Calculated properties

formula	symmetry	functional	energy of formation [eV per atom]
Ni5O6	#123	r2SCAN+U	-0.99
Ti2Ta5Ga3C4	#194	DFT (PBEsol)	-0.71
Bi3S4Br	#12	r2SCAN+rVV10	-0.52
HgIBr	Cmc21	rev-vdW-DF2	-0.33
TmZrPd4Sn2	#166	DFT (PBE)	-0.81
EuNi2Ir3	#191	r2SCAN meta-GGA	-0.29
Y2Fe15Al2	#166	r2SCAN meta-GGA	-0.04
SrY2Se4	#10	HSEsol	-2.20
Th3Sn2N	#127	r2SCAN meta-GGA	-0.91
Na2MnN2	#72	r2SCAN meta-GGA	-0.38
Sr2CrTcO6	#87	r2SCAN+U	-2.63
BaRu2O6	#38	r2SCAN meta-GGA	-1.59